Pr3Ga3Ge2O10S3 [P-62c] / DFT (r2SCAN) / atomic volume 15.6 Å³/atom